DFT results

compound & symmetry & case & theory & result \\
\hline
TaNb2Rh3 & P4/mmm & V substituting for Ta, 1 in 4 & PBEsol & electronic DOS in a window of about ±0.4 eV centered on the Fermi energy 0.826 states/eV per atom \\
In$_{12}$GaSn$_{3}$ & P4/mmm & neutral In-site vacancy (site 1 of 5), simulation box of 32 atoms & PBEsol & electronic DOS in a window of about ±0.4 eV centered on the Fermi energy 0.510 states/eV per atom \\
V$_{2}$MoAu & P4/mmm & Au-site Hg, 1 in every 8 substituted & vdW-DF3-opt2 & electronic DOS in a window of about ±0.4 eV centered on the Fermi energy 1.094 states/eV per atom \\
YPt$_{2}$Cu & I4/mmm & - & HISS & electronic DOS in a window of about ±0.4 eV centered on the Fermi energy 0.256 states/eV per atom \\
Y3TaPd12 & P4/mmm & neutral Pd vacancy (site 3 of 5), 32-atom cell & r2SCAN & electronic DOS in a window of about ±0.4 eV centered on the Fermi energy 0.240 states/eV per atom \\
TaNbWAl$_{9}$ & Fmm2 & Al-site Cd (next to 8 Al, 2 Nb, 1 Ta and 1 W), 1 in every 27 substituted & r2SCAN-L & electronic DOS in a window of about ±0.4 eV centered on the Fermi energy 0.267 states/eV per atom \\
Sr$_{3}$MgP & Pm$\bar{3}$m & neutral Mg-on-Sr antisite defect, simulation box of 40 atoms & rSCAN & electronic DOS in a window of about ±0.4 eV centered on the Fermi energy 0.817 states/eV per atom \\
Sn$_{7}$Ge$_{2}$Si$_{5}$ & Imm2 & - & EV93 & electronic DOS in a window of about ±0.4 eV centered on the Fermi energy 0.096 states/eV per atom \\
Cu9Sn2Sb & C2/m & - & LDA & electronic DOS in a window of about ±0.4 eV centered on the Fermi energy 0.290 states/eV per atom \\
Ba6PtSb2 & P31m & As substituting for Sb, 1 in 6 & r2SCAN+SOC & electronic DOS in a window of about ±0.4 eV centered on the Fermi energy 0.855 states/eV per atom \\
ZrPtGe & Pnma & - & PBEsol & electronic DOS in a window of about ±0.4 eV centered on the Fermi energy 0.283 states/eV per atom \\
TiPt$_{2}$Ga & Pmmn & neutral Ga-site vacancy, simulation box of 32 atoms & optPBE-vdW & electronic DOS in a window of about ±0.4 eV centered on the Fermi energy 0.557 states/eV per atom \\
Ag$_{3}$Al$_{5}$ & P4mm & Al-site Pb (site 5 of 5), 1 in every 20 substituted & SOGGA & electronic DOS in a window of about ±0.4 eV centered on the Fermi energy 0.332 states/eV per atom \\
Ca$_{2}$MgZnN & P4/mmm & - & r2SCAN & electronic DOS in a window of about ±0.4 eV centered on the Fermi energy 0.545 states/eV per atom \\
Zr$_{2}$WMo$_{3}$ & R$\bar{3}$m & - & mBEEF & electronic DOS in a window of about ±0.4 eV centered on the Fermi energy 0.583 states/eV per atom \\
RuRhPt$_{2}$Al$_{4}$ & P4mm & neutral Al-site vacancy (next to 8 Pt), simulation box of 32 atoms & PBEsol & electronic DOS in a window of about ±0.4 eV centered on the Fermi energy 0.300 states/eV per atom \\
SrLa$_{2}$Bi$_{9}$ & P4/mmm & Bi-site Ge (site 2 of 4), 1 in every 18 substituted & AM05 & electronic DOS in a window of about ±0.4 eV centered on the Fermi energy 0.533 states/eV per atom \\
Hf$_{3}$Rh$_{3}$Ni$_{2}$B & P$\bar{6}$2m & neutral Rh-on-Hf antisite defect, simulation box of 27 atoms & HSE06 & electronic DOS in a window of about ±0.4 eV centered on the Fermi energy 0.260 states/eV per atom \\
Pd$_{6}$AuIn$_{5}$ & Immm & - & vdW-DF2 & electronic DOS in a window of about ±0.4 eV centered on the Fermi energy 0.373 states/eV per atom \\
MoRh$_{7}$ & Fm$\bar{3}$m & neutral Rh-on-Mo antisite defect, simulation box of 32 atoms & PBEsol & electronic DOS in a window of about ±0.4 eV centered on the Fermi energy 1.197 states/eV per atom \\
Ta$_{7}$Ru$_{6}$B$_{8}$ & P6/m & B-site Ga (6-fold site), 1 in every 16 substituted & PBEsol & electronic DOS in a window of about ±0.4 eV centered on the Fermi energy 0.420 states/eV per atom \\
TiMoCu & P4/nmm & - & LDA & electronic DOS in a window of about ±0.4 eV centered on the Fermi energy 0.586 states/eV per atom \\
ScZn$_{2}$ & P$\bar{6}$2m & neutral Zn-site vacancy (next to 6 Sc and 3 Zn), simulation box of 27 atoms & vdW-DF3-opt2 & electronic DOS in a window of about ±0.4 eV centered on the Fermi energy 0.651 states/eV per atom \\
TaNiPdAu & F222 & - & HSE12s & electronic DOS in a window of about ±0.4 eV centered on the Fermi energy 0.555 states/eV per atom; G$_{H}$ 57.65 GPa; Hill-averaged Young's modulus 159.3 GPa; Poisson's ratio (Voigt–Reuss–Hill average) 0.381; v$_{L}$ (polycrystal) 4.428 km/s; speed of sound (shear waves, polycrystal) 1.940 km/s \\